Simulation summary

Sn-substituted R3m InGaZnO4 (In-site fraction 4%, dopant density 4.9×10²⁰ cm⁻³), crystalline, separate Ga and Zn layers, periodic dopants (q = 0), undoped r2SCAN cell, w/o SOC; TASK on r2SCAN geometries (remark: the same calculation in HSE06 missed its lab check); rigid-band optical mass m*_opt along c of the undoped crystal at matched electron density: 0.376 mₑ; free-carrier optical mass for light polarized perpendicular to c (rigid-band host, equal electron concentration): 0.366 mₑ
amorphous HfO2 surface with an OH density of 6.7 nm⁻², reaction O-H* + HfI4 → O-HfI3* + HI at a full inhibitor layer of (dimethylamino)trimethylsilane (bound by SiMe3(NMe2) + H* → SiC3H9* + C2H7N; 2.5 per nm²), supercell area of 1.19 nm²; ωB97M-V//r2SCAN+rVV10 (remark: not checked against measurements; one patch of a glass that a learned potential made); ETS relative to the separated reactants: 0.02 eV; activation energy from the adsorbed state: 1.48 eV; ΔE‡ shift of the TS level by the inhibitor (inhibited − uninhibited, best site on each): 2.28 eV; energy change of reaction from isolated reactants to adsorbed products: -1.39 eV; reaction energy between isolated reactants and isolated products: -1.08 eV
reaction NH* + O* → OH* + N* on Ru/Si-terminated CsCl-type RuSi(110); optB88-vdW//rev-vdW-DF2 (remark: not checked against measurements); reaction energy for separately adsorbed reactants and products: 0.55 eV
reaction Ir(CH2CHCHCH2)Cp(g) + 30/13 H2O(g) → Ir(s) + 10/13 CpH(g) + CH2CHCHCH2(g) + 15/13 CO2(g) + 5/2 H2(g); ωB97M(2) with measured sublimation enthalpies (remark: the same calculation in ωB97M-V missed its lab check); ΔrH(298 K): 1.31 eV
unimolecular decomposition of IrClBr3(g) to IrClBr2(g) and Br(g); B2GP-PLYP-D3(BJ)//ωB97X-D3(BJ) (remark: not checked against measurements; a ground state's spin is unsure); bond dissociation energy at 0 K: 1.96 eV
diamond-cubic Ge in Fd-3m, interstitial Ti, net spin 2 μB at charge +2 and 3 μB at charge +1; DD-r2SCAN + one-dimensional multiphonon theory with HSE06 coupling (remark: such values missed their lab check badly, and real capture can be far faster); hole capture cross-section σp at 300 K via direct multiphonon emission, defect charge q = +1 before capture: 7.5e-17 cm²
Mg/Hf co-substituted wurtzite AlN with cation-site fractions of 25% Mg and 25% Hf, stress-free, single Al24Mg12Hf12N48 special quasirandom structure, collective polarization reversal through the hexagonal-BN-like intermediate; DFT (r2SCAN) (remark: the same calculation in r2SCAN+rVV10 missed its lab check; real films switch at far lower fields); forward intrinsic coercive field (maximum-slope estimate from the switching path): 7.6 MV/cm; intrinsic switching field from the maximum slope of the energy path, backward: 8.4 MV/cm
beta-Si3N4 in P63/m, interstitial Pt, net spin 1 μB at charge -1 and 0 μB at charge -2; DD-r2SCAN (remark: one charge is never the lowest (negative U)); (2−/1−) CTL above the VBM: 4.69 eV; (2−/1−) CTL below the CBM: 2.26 eV
α-alumina, N(i) diffusion, path: the lowest for long-range travel, charge +3; DFT (r2SCAN) (remark: depends on the cell's size; a rival form or path lies close; it may have changed its form; not checked against measurements); migration barrier Em (ε_biaxial = -2%, (001) plane): 3.536 eV
Zr on Ru's site in amorphous Ru50Ta50, mean over sites; DFT (r2SCAN) (remark: not checked against measurements; a learned potential made the glass; only 2 sites gave a value); substitutional energy with respect to bulk zirconium and bulk ruthenium: 0.77 eV
amorphous oxide with a metal composition of In:Ga:Zn = 1:3:2, Ga atom (bonded to 4 O; 3.16 Å from the defect) at an O vacancy (charge +2; the missing O was bonded to 2 Ga and 1 Zn; nearest metals Ga at 2.3 Å, Zn at 2.7 Å, Ga at 3.2 Å, Ga at 3.4 Å and Zn at 3.5 Å); DFT (r2SCAN) (remark: such values missed their lab check; a learned potential made the glass); ⁷¹Ga C_Q: 31.3 MHz; electric field gradient asymmetry parameter: 0.84
gas-phase dissociation TiF2(NMe2) → TiF(NMe2) + F; ωB97M-V//ωB97X-D3(BJ) (remark: not checked against measurements); bond dissociation energy at 0 K: 6.53 eV
*RhH(CO)2 + *H → *Rh(CO)2 + *H2 on the mixed Al/Rh-terminated RhAl(110) surface; harmonic transition-state theory on rev-vdW-DF2 (remark: this method missed its lab check on barriers); log10 of the forward rate constant in site⁻¹ s⁻¹ at 200 °C and unit coverages: -7.5; log10 of the forward rate constant in site⁻¹ s⁻¹ at 300 °C and unit coverages: -3.5; log10 of the forward rate constant in site⁻¹ s⁻¹ at 400 °C and unit coverages: -0.7; log10 of the reverse reaction rate per site in s⁻¹ at unit coverages and 300 °C: -3.0
gaseous SbO2Br, name: bromodioxoantimony; binary-encounter-Bethe (BEB) theory on Hartree-Fock orbitals with an ωB97M-V threshold (remark: not checked against measurements); total electron impact ionisation cross-section at 12 eV: 0.0976 Å²; total electron impact ionisation cross-section at 15 eV: 0.933 Å²; total electron impact ionisation cross-section at 20 eV: 3.14 Å²; total electron impact ionisation cross-section at 30 eV: 6.22 Å²; total electron impact ionisation cross-section at 50 eV: 8.85 Å²; total electron impact ionisation cross-section at 70 eV: 9.51 Å²
bare Cu(100); PBEsol on r2SCAN+rVV10 geometries; E_vac − EF: 4.68 eV
gas-phase reaction HfF4(OMe2) → HfF4 + Me2O; a collision-limit estimate on ωB97M(2)//PBE0-D3(BJ) (remark: not checked against measurements); upper-bound log10 k(p→∞) at 200 °C, with k in s⁻¹: 7.3; upper-bound log10 k(p→∞) at 300 °C, with k in s⁻¹: 9.1; upper-bound log10 k(p→∞) at 400 °C, with k in s⁻¹: 10.3